Simulation summary

crystal & system & method & remark & segregation energy relative to the equivalent site in bulk NiAl (negative if bound), most stable site [eV] \\
\hline
Mg substituting for Ni at the Σ3 (111)[1-10] symmetric tilt grain boundary in CsCl-type NiAl & 1.76 solute atoms per nm² & r2SCAN meta-GGA & not checked against measurements & -0.32 \\